Calculated properties

When a Zr substitutional on Si paired with a Si monovacancy in quartz (silica) (space group P3_221, No. 154) (charge -1, spin 1/2, about C1 symmetry, nucleus: O with 1 O at 1.32 Å and 1 Zr at 2.42 Å, part of the defect and with the most spin) is calculated with PBEsol on HSE06 geometries, the a_iso(¹⁷O) is -23.3 MHz, the ¹⁷O anisotropic hfi parameter (A∥ − a)/2 is -100 MHz, the CQ(¹⁷O) is 16.5 MHz and the net unpaired spin inside the atomic Voronoi polyhedron is 0.592 electrons.